Computed values

According to HSE06, NiAs-type MgTe (space group P63/mmc) has a computed energy band gap of 1.49 eV. In the lab, MgTe (zincblende, F-43m) shows a band gap of 3.4 eV (direct, low temperature).